Computed values

We ran optB88-vdW//r2SCAN+rVV10 on the reaction BuPO3H2 → O2P(OH)Bu* + H* (by O-H scission; BuPO3H2 = butylphosphonic acid) on bare Ru(0001) slab (slab cell with a surface area of 1.01 nm²) (remark: not checked against measurements) and found that its adsorbed-product state energy with respect to the isolated reactants is -2.52 eV.

When the surface reaction NH₃_ads → NH₂_ads + H_ads on Mo(110) with 8.9 × 10¹⁴ cm⁻² of preadsorbed Cl (lateral cell area: 1.12 nm²) is calculated with RPBE//rev-vdW-DF2 (remark: not checked against measurements; the layer rearranges into a higher form than its reference, and a lower one may exist), the ΔE_r (each adsorbed species calculated separately) is 0.26 eV.